Calculated properties

Q: What does HSE give for a vacancy of N in BN (space group F-43m) (net spin 0 μB at charge +1 and 1 μB at charge 0) (remark: the carrier changes its orbital on the way; such barriers missed their lab check, and real ones can be far lower)?
A: The Marcus-theory energy barrier to electron capture, initial charge +1 is 0.02 eV and the classical hole capture barrier at charge 0 from the configuration coordinate diagram is 2.50 eV.

Q: What does HISS give for the complex formed by an interstitial F atom and a Si-site vacancy in 4H-SiC (Si(k) site, total magnetization 2 μ_B (q = -1) and 1 μ_B (q = -2)) (remark: the spin is unsure; such barriers missed their lab check, and real ones can be far lower)?
A: The Marcus-theory energy barrier to electron capture, initial charge -1 is 0.07 eV.

Q: What does r²SCAN give for interstitial O next to interstitial O in β-Si3N4 (space group P63/m) (net spin 0 μB at charge 0 and 1 μB at charge -1, in a metastable form at charge -1) (remark: a lower electronic state was found; other motions may carry the capture; such barriers missed their lab check, and real ones can be far lower)?
A: The Marcus-theory energy barrier to electron capture, initial charge 0 is 1.01 eV.

Q: What does HSE give for Co on the Ti site in anatase (TiO2) (N↑ − N↓ equivalent to 4 μB at q = -1 and 3 μB at q = -2) (remark: the host also self-traps holes; such barriers missed their lab check, and real ones can be far lower)?
A: The non-radiative hole-capture barrier by Marcus theory, starting from charge state -2 is 0.60 eV.

Task: estimate the HSE result for the As–vacancy pair (E center) in Ge (N↑ − N↓ equivalent to 1 μB at q = 0 and 0 μB at q = -1) (remark: the spin is unsure; depends on the cell's size; such barriers missed their lab check, and real ones can be far lower).
Answer: non-radiative hole-capture barrier by Marcus theory, starting from charge state -1 0.01 eV

Task: estimate the HSE result for Na on the In site in bixbyite In2O3 (In site type: 6 × O at mean 2.18 Å, spin polarization 1 μB at q = -1 and 0 μB at q = -2) (remark: one charge is never the lowest (negative U); from an extrapolated curve; such barriers missed their lab check, and real ones can be far lower).
Answer: Marcus-theory energy barrier to electron capture, initial charge -1 0.05 eV

Q: What does HSE give for Pd on Cd's site in zinc-blende CdTe (space group F-43m) (net spin 3 μB at charge +1 and 2 μB at charge 0) (remark: such barriers missed their lab check, and real ones can be far lower)?
A: The Marcus-theory energy barrier to electron capture, initial charge +1 is 1.73 eV, the classical hole capture barrier at charge 0 from the configuration coordinate diagram is 0.00 eV and the non-radiative hole-capture barrier by Marcus theory, starting from charge state 0 is 0.00 eV.

Q: What does DD-r2SCAN give for S on O's site next to interstitial H in β-Ga2O3 (space group C2/m) (on the O site with 3 Ga neighbours at a mean 1.91 Å, net spin 0 μB at charge +3 and 1 μB at charge +2) (remark: a lower electronic state was found; one charge is never the lowest (negative U); the pair isn't bound at some charges; one vibration describes it poorly; the host also self-traps holes; from an extrapolated curve; such barriers missed their lab check, and real ones can be far lower)?
A: The non-radiative hole-capture barrier by Marcus theory, starting from charge state +2 is 0.03 eV.

Task: estimate the HSE result for the complex formed by a substitutional Se atom and a substitutional Al atom in Si (N↑ − N↓ equivalent to 0 μB at q = +1 and 1 μB at q = 0) (remark: such barriers missed their lab check, and real ones can be far lower).
Answer: Marcus-theory energy barrier to electron capture, initial charge +1 0.15 eV

Q: What does r²SCAN give for an interstitial N atom in ZrHfO4 (space group Pc, no. 7) (N↑ − N↓ equivalent to 0 μB at q = -1 and 1 μB at q = -2) (remark: one charge is never the lowest (negative U); from an extrapolated curve; such barriers missed their lab check, and real ones can be far lower)?
A: The Marcus-theory energy barrier to electron capture, initial charge -1 is 0.22 eV.

Task: estimate the HSE result for Cr on the Si site in Si2N2O (space group Cmc21, no. 36) (N↑ − N↓ equivalent to 2 μB at q = 0 and 3 μB at q = -1) (remark: such barriers missed their lab check, and real ones can be far lower).
Answer: Marcus-theory energy barrier to electron capture, initial charge 0 1.00 eV, classical hole capture barrier at charge -1 from the configuration coordinate diagram 1.20 eV and non-radiative hole-capture barrier by Marcus theory, starting from charge state -1 1.00 eV

Q: What does HSE give for the complex formed by Ca on the Ga site and Be on the Ga site in GaN (N↑ − N↓ equivalent to 1 μB at q = +1 and 0 μB at q = 0) (remark: from an extrapolated curve; such barriers missed their lab check, and real ones can be far lower)?
A: The Marcus-theory energy barrier to electron capture, initial charge +1 is 0.79 eV and the non-radiative hole-capture barrier by Marcus theory, starting from charge state 0 is 0.08 eV.

Task: estimate the HISS result for C on the O site in MgO (N↑ − N↓ equivalent to 0 μB at q = +6 and 1 μB at q = +5) (remark: it has rearranged away from the named sites; one charge is never the lowest (negative U); an unsure charge correction; such barriers missed their lab check, and real ones can be far lower).
Answer: Marcus-theory energy barrier to electron capture, initial charge +6 2.31 eV, classical hole capture barrier at charge +5 from the configuration coordinate diagram 0.40 eV and non-radiative hole-capture barrier by Marcus theory, starting from charge state +5 0.35 eV

Q: What does HSE give for Au on Zr's site in monoclinic ZrO2 (space group P21/c) (net spin 1 μB at charge +2 and 0 μB at charge +1, in a metastable form at charge +1) (remark: the host also self-traps holes; from an extrapolated curve; such barriers missed their lab check, and real ones can be far lower)?
A: The non-radiative hole-capture barrier by Marcus theory, starting from charge state +1 is 0.12 eV.

Task: estimate the HSE result for Ni on the Y site in cubic Y2O3 (space group Ia-3, no. 206) (Y site type: 6 × O at mean 2.28 Å, spin polarization 0 μB at q = +1 and 1 μB at q = 0) (remark: a lower electronic state was found; such barriers missed their lab check, and real ones can be far lower).
Answer: Marcus-theory energy barrier to electron capture, initial charge +1 1.84 eV

Task: estimate the HSE result for Cr on the La site in hexagonal La2O3 (space group P-3m1, no. 164) (N↑ − N↓ equivalent to 5 μB at q = -2 and 4 μB at q = -3) (remark: one charge is never the lowest (negative U); the spin is unsure; it has rearranged away from the named sites; from an extrapolated curve; such barriers missed their lab check, and real ones can be far lower).
Answer: Marcus-theory energy barrier to electron capture, initial charge -2 0.05 eV